* interstitial O in non-crystalline In-Zn oxide of metal ratio In:Zn = 5:1, at the position where it settles into a peroxide moiety at charge 0, one O threefold coordinated by In at 2.19, 2.20 and 2.64 Å, the other twofold at 2.13 and 2.29 Å: DD-PBE0 (remark: a learned potential made the glass; not checked against measurements, and a related check on crystals missed; one site in one model; includes a lasting rearrangement of the glass) transition level (0/-2) below E_c 0.81 eV, transition level (0/-2) above E_v 1.73 eV
* interstitial O₂ in amorphous In-Ga-O (In:Ga = 2:1), at a site beside a void where it rests at charge 0 as a triplet O2 molecule, with O bonded to In at 2.33 Å, In at 2.52 Å, and O bonded to In at 2.64 Å, In at 2.65 Å: HSE06 (relaxed in HSE06) (remark: a learned potential made the glass; not checked against measurements, and a related check on crystals missed; one site in one model) double acceptor level (-1/-2) below E_c 0.82 eV
* monoclinic HfO2 (P21/c), Se on O's site, on the 4e site with 3 Hf + 1 O neighbours at a mean 2.19 Å: HSE06 (remark: a charge may not be stable; the host's gap may be too narrow) transition level (0/-2) below E_c 0.05 eV